Simulation summary

Within PW91, a gold-on-silver substitution in AgIn (P-6m2, No. 187) (1 of 18 replaced) is found to have a density of states N(E) averaged over approximately E_F ± 0.4 eV of 0.337 states/eV per atom.
Within LDA, an aluminum-on-germanium substitution (next to 4 Ge) in Ge3Sn (P-4m2, No. 115) (4.17% Al doping) (remark: doubtful: the k-mesh, or the interpolation on it, may be too coarse) is found to have a density of states N(E) averaged over approximately E_F ± 0.4 eV of 0.169 states/eV per atom.
Within r2SCAN, TiHf2NbO8 (C2/m, No. 12) (remark: doubtful) is found to have a density of states N(E) averaged over approximately E_F ± 0.4 eV of 0.333 states/eV per atom.
Within r2SCAN, HfNb3C2N2 (P-6m2, No. 187) is found to have a density of states N(E) averaged over approximately E_F ± 0.4 eV of 0.340 states/eV per atom.
Cu4In3Sn (Pmm2) was studied in PBE, where its density of states N(E) averaged over approximately E_F ± 0.4 eV equals 0.333 states/eV per atom.
KAg3Se2 (C2/m, No. 12) was studied in PBEsol (remark: doubtful), where its density of states N(E) averaged over approximately E_F ± 0.4 eV equals 0.057 states/eV per atom.
Within AM05, a sheet of HfTiTe3Se is found to have a density of states N(E) averaged over approximately E_F ± 0.4 eV of 0.340 states/eV per atom.
The (11-20) surface plane of niccolite (nickel arsenide) (7.2 Å thick layer) was studied in PBEsol, where its density of states N(E) averaged over approximately E_F ± 0.4 eV equals 0.595 states/eV per atom.
Within vdW-DF-C09, WMoS2Te2 (Pm, No. 6) is found to have a density of states N(E) averaged over approximately E_F ± 0.4 eV of 0.308 states/eV per atom.
Ti3WCN (Imm2, No. 44) was studied in LDA, where its density of states N(E) averaged over approximately E_F ± 0.4 eV equals 0.514 states/eV per atom.
Within AM05, neutral niobium on the tantalum site in TaNb2N3 (P-6m2, No. 187) (24-atom simulation cell) is found to have a density of states N(E) averaged over approximately E_F ± 0.4 eV of 0.115 states/eV per atom.
Within WC, a neutral boron interstitial defect in Ta2NbN3 (Pmc2_1, No. 26) (24-atom simulation cell) is found to have a density of states N(E) averaged over approximately E_F ± 0.4 eV of 0.245 states/eV per atom.
A zirconium-on-titanium substitution in titanium aluminide (P-6m2, No. 187) (1 of 18 replaced) was studied in PBE, where its density of states N(E) averaged over approximately E_F ± 0.4 eV equals 1.062 states/eV per atom.
Within LDA, neutral tellurium on the indium site in a sheet of GeIn2Te4 (28-atom simulation cell) is found to have a density of states N(E) averaged over approximately E_F ± 0.4 eV of 0.286 states/eV per atom.
Within LDA, a tantalum-on-niobium substitution (4-fold site) in Nb3Ga2 (P4/mbm, No. 127) (1 of 18 replaced) is found to have a density of states N(E) averaged over approximately E_F ± 0.4 eV of 0.428 states/eV per atom.
A neutral missing zirconium atom in Hf3ZrN4 (P4/mmm, No. 123) (32-atom simulation cell) was studied in LDA, where its density of states N(E) averaged over approximately E_F ± 0.4 eV equals 0.263 states/eV per atom.
Within PBEsol, NiAs-type zirconium monotelluride is found to have a density of states N(E) averaged over approximately E_F ± 0.4 eV of 0.413 states/eV per atom.
A neutral monovacancy in α-tin (Fd-3m, No. 227) (32-atom simulation cell) was studied in LDA, where its density of states N(E) averaged over approximately E_F ± 0.4 eV equals 0.335 states/eV per atom.
Within optB88-vdW, a platinum-on-palladium substitution (next to 3 Li, 1 Na and 8 Pd) in NaLiPd6 (C2/m, No. 12) (biaxial ε_∥ = +2% on (001) ≡ {101}_tet, 8.33% Pt) is found to have a density of states N(E) averaged over approximately E_F ± 0.4 eV of 0.955 states/eV per atom.
A neutral Se vacancy (site 8 of 8) in TaWMo2Se8 (P3m1) (36-atom cell) was studied in GFN1-xTB (tight binding), where its density of states N(E) averaged over approximately E_F ± 0.4 eV equals 0.322 states/eV per atom.
Within r2SCAN, neutral ruthenium on the tungsten site in WRu (P-6m2, No. 187) (36-atom simulation cell) is found to have a density of states N(E) averaged over approximately E_F ± 0.4 eV of 0.801 states/eV per atom.
Within LDA, SnSi3CGe3 (Pmm2, No. 25) is found to have a density of states N(E) averaged over approximately E_F ± 0.4 eV of 0.155 states/eV per atom.
Bi substituting for Si in A15 Mo3Si (Pm-3n) (1 in 8) was studied in PBE, where its density of states N(E) averaged over approximately E_F ± 0.4 eV equals 0.521 states/eV per atom.
Within r2SCAN, an iron-on-manganese substitution (site 1 of 3) in Mn6CuAlC2 (P4/mmm, No. 123) (1 of 24 replaced) is found to have a density of states N(E) averaged over approximately E_F ± 0.4 eV of 0.582 states/eV per atom, a spin polarization ratio near the Fermi energy of -24.14 %, a net spin magnetic moment per cell of 60.08 μB and a largest on-site spin moment of 2.703 μB.
Within PBE+D3(BJ), P substituting for S (site 3 of 3) in NbMoS3Se (P3m1) (1 in 12) is found to have a density of states N(E) averaged over approximately E_F ± 0.4 eV of 0.389 states/eV per atom.
A hafnium-on-tungsten substitution in TaWMoN3 (P3m1, No. 156) (1 of 4 replaced) was studied in r2SCAN+rVV10, where its density of states N(E) averaged over approximately E_F ± 0.4 eV equals 0.369 states/eV per atom.
Within PBE, a sodium-on-scandium substitution in MgScGe2 (Amm2, No. 38) (25% Na doping) is found to have a density of states N(E) averaged over approximately E_F ± 0.4 eV of 0.415 states/eV per atom.
Within r2SCAN, a neutral Al-on-Ti antisite in TiAlC2 (R-3m) (28-atom cell) is found to have a density of states N(E) averaged over approximately E_F ± 0.4 eV of 0.419 states/eV per atom.
Within PBEsol, a thallium-on-rubidium substitution in CsRbSb2O6 (Fm-3m, No. 225) (1 of 4 replaced) (remark: doubtful) is found to have a density of states N(E) averaged over approximately E_F ± 0.4 eV of 0.122 states/eV per atom.
Within PBEsol, In substituting for Si (next to 2 Mo, 6 Si and 4 Ti) in TiMoSi2 (Pmm2) (1 in 16) is found to have a density of states N(E) averaged over approximately E_F ± 0.4 eV of 0.495 states/eV per atom.
Within r2SCAN, a neutral missing selenium atom in ThSbSe (P4/nmm, No. 129) (24-atom simulation cell) is found to have a density of states N(E) averaged over approximately E_F ± 0.4 eV of 0.530 states/eV per atom.
Within PBE, a neutral missing oxygen atom in pyrite-type ruthenium dioxide (24-atom simulation cell) is found to have a density of states N(E) averaged over approximately E_F ± 0.4 eV of 0.597 states/eV per atom.